* ordered SnS<sub>1.5</sub>Se<sub>0.5</sub> [P-1, no. 2], nanosheet, 1-layer slab: HSE06+D3 average distance from each atom to its closest neighbor 2.582 Å, distance between the outermost atomic planes 3.217 Å, lattice constant a 7.375 Å, length of lattice vector b 12.77 Å
* YRh<sub>3</sub>P [I4mm, no. 107]: PET-OMAD-S (machine-learned potential) mean atomic volume 16.0 A^3/atom
* ordered ScP<sub>0.5</sub>As<sub>0.5</sub> [P4/mmm, no. 123], neutral interstitial lithium, cell size N<sub>atoms</sub> = 32: r²SCAN largest displacement of a host atom 0.219 Å
* LaAg<sub>2</sub>Sn<sub>2</sub> [P4/nmm, no. 129], substitutional indium on the tin site (4-fold site), 25% In-doped: r²SCAN lattice constant a 4.580 Å, lattice parameter c 11.69 Å, avg. dopant–NN distance (4 neighbors) 2.801 Å, relative change in volume per atom -0.778 %